| crystal | case | theory | remark | result |
|---|---|---|---|---|
| TiN(100) (clean surface) | reaction [C2H5S2]* + Ru(tmm)(CO)3 → [C2H5S2]Ru(tmm)(CO)2* + CO (Ru(tmm)(CO)3 = tricarbonyl(trimethylenemethane)ruthenium) at a full inhibitor layer of 1,2-ethanedithiol (bound by ethanedithiol → C2H5S2* + ½ H2; 3.4 per nm²), 1.78 nm² supercell | optB88-vdW//r²SCAN+rVV10 | not checked against measurements; an unconfirmed saddle; its electronic state is in doubt; the reference layer relaxed to a lower form | ETS − E(separated reactants) 0.94 eV; activation barrier relative to the adsorbed state 1.53 eV |
| amorphous HfO2 with 6.7 OH per nm² | reaction C2H5S* + H2O → EtSH + OH* at a full inhibitor layer of ethanethiol (bound by EtSH + OH* → C2H5S* + H2O; 3.3 per nm²), 1.19 nm² cell, gas at 10 Pa | transition-state theory on rev-vdW-DF2//r²SCAN+rVV10 | r2SCAN+rVV10 missed its lab check on layers' densities and losses; one patch of a glass that a learned potential made; the reference surface relaxed to a lower form | Arrhenius-form activation energy for release of the gaseous product from the surface at 250 °C 0.46 eV; base-10 logarithm of the product desorption rate constant in s⁻¹ at 250 °C 12.7 |
| clean Cu(111) surface | reaction Si(OH)(OtBu)3 → C12H27O4Si* + H* (by C-H scission; Si(OH)(OtBu)3 = tris(tert-butoxy)(hydroxy)silane), 1.48 nm² supercell | optB88-vdW//r²SCAN+rVV10 | r2SCAN+rVV10 missed its lab check on barriers | activation barrier relative to the adsorbed state 1.65 eV; ETS − E(separated reactants) 0.43 eV |
| bare W(110) | reaction Ru(EtCp)2 → Ru(EtCp)* + EtCp* (Ru(EtCp)2 = bis(ethylcyclopentadienyl)ruthenium) at a full inhibitor layer of butanethiol (bound by BuSH → C4H9S* + ½ H2; 6.1 per nm²), less one molecule per cell,, 1.48 nm² cell, gas at 10 Pa | transition-state theory on r²SCAN+rVV10 | not checked against measurements; a structure isn't fully relaxed; from a constrained structure, not a true saddle; the reference layer relaxed to a lower form; with estimated vibrations | base-10 logarithm of the Arrhenius A factor for reaction from the adsorbed precursor state in s⁻¹ at 250 °C 12.6; log10 of the rate constant from the adsorbed state in s⁻¹ at 250 °C -32.0 |
| methylated amorphous SiO2 (a model of SiOCH), with 2.8 Si-CH3 and 1.4 OH per nm² | reaction O-H* + Mn(EtCp)2 → O-Mn(EtCp)* + EtCpH (Mn(EtCp)2 = bis(ethylcyclopentadienyl)manganese), 1.45 nm² cell | HSE06-D3(BJ)//r²SCAN+rVV10 | r2SCAN+rVV10 missed its lab check on barriers; includes a change of spin, on which the methods differ by about 1 eV; one patch of a glass that a learned potential made; the slab may have a lower form | activation barrier relative to the adsorbed state -0.06 eV |
| clean Ru(0001) surface | reaction Ru(tmm)(CO)3 → Ru(tmm)(CO)2* + CO* (Ru(tmm)(CO)3 = tricarbonyl(trimethylenemethane)ruthenium) at a full inhibitor layer of dichlorodimethylsilane (bound by SiMe2Cl2 → SiC2H5Cl2* + ½ H2; 2.5 per nm²), less one molecule per cell,, 1.57 nm² supercell | rev-vdW-DF2//r²SCAN+rVV10 | not checked against measurements; the inhibitors move aside, over an unknown barrier | ETS − E(separated reactants) -3.43 eV; inhibitor-induced shift in transition-state energy (inhibited minus uninhibited surface, each at its best site) -0.09 eV; reaction energy to the adsorbed products, relative to the separated reactants -3.52 eV |